{"compound": "CuBa2O4", "space_group": "I4/mmm", "method": "DFT-PBEsol", "mean density of states in a window of roughly ±0.2 eV centred on EF [states/eV per atom]": 0.533}
{"compound": "Sr2Au3Ga", "space_group": "Pmm2", "system": "Zn substituting for Ga, 1 in 4", "method": "DFT-PBEsol", "mean density of states in a window of roughly ±0.4 eV centred on EF [states/eV per atom]": 0.509}
{"compound": "GaZn3Mo2Ta4", "space_group": "Amm2", "method": "SG4", "cell volume per atom [Å^3/atom]": 15.5}
{"compound": "IrY2Si", "space_group": "C2", "method": "hybrid DFT (HSE06)", "mean density of states in a window of roughly ±0.4 eV centred on EF [states/eV per atom]": 0.531}
{"compound": "Ag2HfCl6", "space_group": "P-31m", "system": "sheet, 1 layer", "method": "HISS+SOC", "ionisation energy [eV]": 8.49}
{"compound": "Zn3Cu2Au4", "space_group": "C2/m", "method": "DFT (r2SCAN)", "smallest interatomic separation [Å]": 2.640}
{"compound": "AlLa4SbS2", "space_group": "P2/m", "method": "hybrid DFT (HSE06)", "calculated Eg [eV]": 0.00}
{"compound": "Sr3ZnIn", "space_group": "Cmcm", "method": "hybrid DFT (HSE06)", "remark": "doubtful: it includes the strain energy of another functional's geometry", "formation energy per atom [eV per atom]": -0.26}